Q: What does r²SCAN+SOC give for L12 AgPt$_3$ (311) (7.1 Å slab)?
A: The theoretical band gap is 0.00 eV.

Q: What does optPBE-vdW give for ordered Mg$_{2.5}$Zn$_{0.5}$Cu$_2$ (101) [P4/mmm, #123] (9.2 Å slab)?
A: The theoretical band gap is 0.00 eV.